[r²SCAN+rVV10] Si6 V1 W2(010) slab [#71], 15.6 Å thick film: electronic DOS in a window of about ±0.2 eV centered on the Fermi energy = 0.514 states/eV per atom